Simulation summary

[r2SCAN meta-GGA] hydrogen at the Σ3 (112)[1-10] symmetric tilt grain boundary in fcc rhodium, Γ = 1/0.71 atoms/nm² (remark: not checked against measurements): segregation energy of the interstitial solute to the free surface, referenced to an interstitial site in bulk Rh, most favourable site on either fracture surface (negative favours segregation) = -0.91 eV